Calculated properties

Q: What does GGA-PBEsol give for PbCoCu2Se4 (I-42m)?
A: The N(E) within ~0.2 eV of EF is 0.652 states/eV per atom, the spin polarisation of the electronic states near the Fermi level is -13.97 % and the maximum spin magnetic moment on a single atom is 1.568 Bohr magnetons.

Task: estimate the PET-OMAD-S (machine-learned potential) result for Rb2ZrI3Br3 (R-3m) (at 2 GPa).
Answer: volume 33.7 Å³ per atom

Task: estimate the r2SCAN meta-GGA result for ZnCu2GeTe4 (Ama2) (uniaxial strain ε = +0.75% along [010]).
Answer: volume 27.3 Å³ per atom

Task: estimate the HSEsol result for Co3Pd (Pmmn).
Answer: net magnetic moment μ 1.56 Bohr magnetons per atom

Task: estimate the r2SCAN meta-GGA result for Cu3Ag (Pmmn) (on the lattice of Cu3In).
Answer: N(E) within ~0.2 eV of EF 0.323 states/eV per atom

Q: What does BEEF-vdW give for Be4Mg2SeTe5 (Cm) (at 3 GPa) (remark: doubtful)?
A: The effective mass of electrons is 0.39 mₑ.

Task: estimate the r2SCAN meta-GGA result for Al2In3N2As3 (R3m) (-1.2% biaxial strain parallel to (0001)).
Answer: N(E) within ~0.2 eV of EF 0.070 states/eV per atom, strain energy 3.296 meV per atom and average in-plane stress (tensile positive) -2.071 GPa

Task: estimate the r2SCAN meta-GGA result for Pb4AgAuO6 (Cmcm) (at 20 GPa).
Answer: calculated smallest direct gap 0.572 eV

Task: estimate the r²SCAN+D3(BJ) result for HfO3 (Cmcm) (+0.5% biaxial strain parallel to (010)).
Answer: 50th-percentile optical transition energy 10.04 eV, strain energy 0.502 meV per atom and average in-plane stress (tensile positive) 1.734 GPa

Q: What does PET-OMat-S (machine-learned potential) give for Ti2Al3Ru3 (R-3m)?
A: The second-order elastic constant C44 is 58.02 GPa, the Voigt-Reuss-Hill Poisson ratio ν_VRH is 0.303, the vL (polycrystal) is 6.053 km/s, the transverse acoustic velocity vT in polycrystalline form is 3.216 km/s and the elastic Debye temperature θD is 434.6 K.

Task: estimate the PBEsol+SOC result for In3AuNd (I4mm).
Answer: net magnetic moment μ 0.71 Bohr magnetons per atom

Q: What does MACE-MPA-0 (machine-learned potential) give for BiSr2PO6 (Cmc21)?
A: The lowest zone-center optical phonon frequency (negative if imaginary) is 59.11 cm^-1.